First-principles data

- gaseous Ni(PF3)2, name: bis(trifluorophosphine)nickel: ωB97M-V//ωB97X-D3(BJ) Ni 3d contribution to the orbital from which the electron is removed in vertical ionisation 92 %, Ni 4s contribution to the orbital from which the electron is removed in vertical ionisation 6 %, RMS radius of the orbital vacated by vertical ionization 0.8 Å
- gaseous Ni(C2Me2)(CO)3, name: (2-butyne)tricarbonylnickel: ωB97M-V//ωB97X-D3(BJ) Ni 3d contribution to the orbital from which the electron is removed in vertical ionisation 74 %, C 2p contribution to the orbital from which the electron is removed in vertical ionisation 11 %, C 2s contribution to the orbital from which the electron is removed in vertical ionisation 6 %, RMS radius of the orbital vacated by vertical ionization 1.3 Å